Calculated properties

thermal atomic layer deposition of rhodium on Rh(111) from dicarbonyl(ethylcyclopentadienyl)rhodium with CH3CH(CH3)OH as the co-reactant (doses: 10 Pa for 2 s then 100 Pa for 10 s, with 5 s purges) was studied in a mean-field microkinetic model on RPBE//rev-vdW-DF2 (worse than guessing on published processes) (remark: this model missed its lab check; the model has no sink for the precursor's carbon, so any that stays limits growth; unlimited, CVD-like growth from an endless supply of gas, with solid C favoured; not yet steady), where its net Rh loading per cycle at T = 100 °C equals 2.8 atoms/nm², its net Rh loading per cycle at T = 200 °C equals 10 atoms/nm² and its net Rh loading per cycle at T = 300 °C equals 25 atoms/nm².